Computed values

Task: estimate the r²SCAN+rVV10 result for trigonal InGeSb [P-3m1].
Answer: total magnetic moment per atom 0.00 μ_B/atom

Q: What does DFT-r2SCAN give for γ-magnesium orthogermanate?
A: The m*_DOS,e is 0.35 m0, the m*_DOS,h is 8.11 m0, the minimum energy separation to the next conduction band for states near the CBM is 1.45 eV, the effective electron mass m_n* in the direction of lowest mass is 0.36 m0, the maximum directional electron effective mass is 0.36 m0 and the energy of the lowest opposite-spin conduction state above the conduction band minimum is 0.00 eV.

Q: What does OFR2 give for WNiP [P-62m]?
A: The ρ_calc is 12.49 g/cm^3 and the D(E_F) is 0.81 per eV per atom.

Q: What does DFT-r2SCAN give for CaSiSbP [I212121]?
A: The average volume per atom is 26.2 Å^3/atom.